Calculated properties

[r²SCAN+rVV10, with faces that a learned potential relaxed and DFT didn't] chalcopyrite ZnSnP2 (I-42d): 5 nm particle formation energy from slabs optimized with a machine learning potential rather than DFT = -0.087 eV/atom
[PBEsol, with faces that a learned potential relaxed and DFT didn't] perovskite ZnKF3: 5 nm particle formation energy from slabs optimized with a machine learning potential rather than DFT = -2.489 eV/atom